Relaxed structures from a DFT study of a free-standing 1.28 nm thick (0001) film of WC (P-6m2); 9 atomic layers, both faces W-terminated, with 6.8 O atoms/nm² adsorbed in an ordered layer on the top face

They can include metastable forms, forms that only their symmetry keeps from distorting, and reference structures, such as a clean host or a free molecule. Many lattices were held, and may come from another functional.

A film (8 C, 1 O and 10 W atoms), relaxed in PBEsol:
19
Lattice="4.3746 2.5257 0 -1.4582 2.5257 0 0 0 26.4" pbc="T T F"
W 1.449 2.528 7.603
W 4.365 2.528 7.603
C 1.448 0.844 8.949
C 2.906 3.37 8.949
W 1.445 2.529 10.384
W 4.362 2.529 10.384
C 1.443 0.846 11.792
C 2.9 3.371 11.793
W 1.441 2.531 13.209
W 4.358 2.531 13.21
C 1.438 0.847 14.625
C 2.9 3.375 14.62
W 1.444 2.536 16.028
W 4.348 2.529 16.038
C 1.44 0.852 17.447
C 2.898 3.378 17.471
W 1.434 2.534 18.837
W 4.358 2.538 18.826
O 1.404 0.834 20.032

A film (8 C, 1 O and 10 W atoms), relaxed in PBEsol:
19
Lattice="4.3746 2.5257 0 -1.4582 2.5256 0 0 0 26.4" pbc="T T F"
W 0.033 0.027 7.627
W 1.492 2.553 7.627
C 1.492 0.869 8.974
C 2.95 3.395 8.974
W 0.032 0.026 10.408
W 1.49 2.552 10.407
C 1.49 0.868 11.815
C 2.948 3.394 11.816
W 0.032 0.026 13.237
W 1.491 2.552 13.234
C 1.49 0.868 14.646
C 2.947 3.393 14.648
W 0.032 0.026 16.064
W 1.491 2.552 16.063
C 1.493 0.87 17.435
C 2.953 3.396 17.49
W 0.052 0.038 18.845
W 1.435 2.521 18.894
O 2.995 1.737 20.04

A film (8 C, 1 O and 10 W atoms), relaxed in r2SCAN:
19
Lattice="4.3746 2.5257 0 -1.4582 2.5256 0 0 0 26.4" pbc="T T F"
W 1.448 2.476 7.574
W 2.906 5.001 7.574
C -0.01 3.318 8.93
C 2.906 3.317 8.93
W 1.448 2.476 10.372
W 2.906 5.001 10.372
C -0.011 3.317 11.79
C 2.906 3.317 11.789
W 1.448 2.476 13.214
W 2.906 5.002 13.213
C -0.008 3.319 14.633
C 2.906 3.317 14.639
W 2.912 5.005 16.047
W 1.443 2.473 16.058
C -0.007 3.32 17.497
C 2.911 3.321 17.479
W 1.451 2.477 18.861
W 2.907 5.002 18.875
O 2.87 3.297 20.073
